Within DD-r²SCANH with spin-orbit coupling, Ti3SnO8 (Cmmm) is found to have a calculated band gap of 3.65 eV.